Calculated properties

r2SCAN + T-matrix and Boltzmann transport predicts that K incorporated on the Si sublattice in 3C-carborundum (charge state +1, 2 unpaired electrons, free-carrier scattering neglected, defect concentration 1 × 10²⁰ cm⁻³) (remark: this method missed its lab check on dopants that give free carriers; the defect's scattering is probably a little low; leaves out scattering by the defect's spin or reorientation; may not be converged in the phonon mesh) has a phonon thermal conductivity at 200 K of 281 W/(m·K), a phonon thermal conductivity at 400 K of 166 W/(m·K) and a phonon thermal conductivity at 600 K of 120 W/(m·K).